DFT results

With r2SCAN+rVV10, we obtain for GaIn3SSe3 (P3m1, no. 156) an elastic constant C13 of 12.25 GPa, an elastic constant C33 of 32.94 GPa and an elastic constant C44 of 9.56 GPa.
With HSE06@PBE, we obtain for MgCdS2 (R-3m) (-2.4% uniaxial strain along [11-20]) a computed smallest direct gap of 2.526 eV.
With DFT-PBEsol, we obtain for diamond (C) (under biaxial strain of -0.5% in the (111) plane) (remark: without LO-TO splitting) a top optical phonon of 1323 cm⁻¹. In the lab, unstrained C (diamond, Fd-3m) shows a highest zone-centre phonon of 1332 cm⁻¹ (single crystal, T2g, Raman).
Calculations on cubic O3PbZr with DFT (LDA) (remark: doubtful: it includes the strain energy of another functional's geometry) yield an energy of formation of -2.7 eV per atom.